{"formula": "GaAlIn₂N₂Sb₂", "sg": "Pm, monoclinic", "xc": "HSE06", "bulk elastic modulus [GPa]": 48}